{"compound": "Ba₁₂Zn₆Al", "space_group": "Im3̄, No. 204", "method": "r2SCAN meta-GGA", "zz component of the Ba electric-field-gradient tensor in its principal axis system [×10²¹ V/m²]": 6.64, "(Vxx − Vyy)/Vzz at the Ba site": 0.49, "size of the Ba NMR quadrupolar coupling CQ [MHz]": 37.9, "highest-frequency Ba NQR line [MHz]": 19.7, "zz component of the Zn electric-field-gradient tensor in its principal axis system [×10²¹ V/m²]": -3.22, "(Vxx − Vyy)/Vzz at the Zn site": 0.91}
{"compound": "Sr3Cu2Ga4", "space_group": "C2/m", "method": "r2SCAN meta-GGA", "zz component of the Cu electric-field-gradient tensor in its principal axis system [×10²¹ V/m²]": 5.68, "(Vxx − Vyy)/Vzz at the Cu site": 0.28, "size of the Cu NMR quadrupolar coupling CQ [MHz]": 30.2, "highest-frequency Cu NQR line [MHz]": 15.3}
{"compound": "Zr₂TiAuC", "space_group": "P4/mmm, No. 123", "method": "r2SCAN meta-GGA", "zz component of the Au electric-field-gradient tensor in its principal axis system [×10²¹ V/m²]": -5.34, "(Vxx − Vyy)/Vzz at the Au site": 0.00, "size of the Au NMR quadrupolar coupling CQ [MHz]": 70.7, "highest-frequency Au NQR line [MHz]": 35.3}
{"compound": "BaLa₂P", "space_group": "R3m, No. 160", "method": "r2SCAN+rVV10", "zz component of the Ba electric-field-gradient tensor in its principal axis system [×10²¹ V/m²]": -2.79, "(Vxx − Vyy)/Vzz at the Ba site": 0.00, "size of the Ba NMR quadrupolar coupling CQ [MHz]": 15.9, "highest-frequency Ba NQR line [MHz]": 7.97, "zz component of the P electric-field-gradient tensor in its principal axis system [×10²¹ V/m²]": 0.62, "(Vxx − Vyy)/Vzz at the P site": 0.00}
{"compound": "C₁₀H₈Hg₂N₆S₄", "space_group": "C2/c, No. 15", "method": "r2SCAN+rVV10", "zz component of the Hg electric-field-gradient tensor in its principal axis system [×10²¹ V/m²]": -42.5, "(Vxx − Vyy)/Vzz at the Hg site": 0.33, "size of the Hg NMR quadrupolar coupling CQ [MHz]": 398, "highest-frequency Hg NQR line [MHz]": 202}
{"compound": "SrAuAl", "space_group": "P6₃/mmc, No. 194", "method": "r2SCAN meta-GGA", "zz component of the Au electric-field-gradient tensor in its principal axis system [×10²¹ V/m²]": 27.2, "(Vxx − Vyy)/Vzz at the Au site": 0.00}
{"compound": "La₄RhPt₂", "space_group": "C2/m, No. 12", "method": "r2SCAN meta-GGA", "zz component of the Pt electric-field-gradient tensor in its principal axis system [×10²¹ V/m²]": -25.9, "(Vxx − Vyy)/Vzz at the Pt site": 0.34}
{"compound": "ordered Mg₁.₅Zn₀.₅Pt", "space_group": "Cmmm, No. 65", "method": "r2SCAN meta-GGA", "zz component of the Pt electric-field-gradient tensor in its principal axis system [×10²¹ V/m²]": -1.66, "(Vxx − Vyy)/Vzz at the Pt site": 0.37}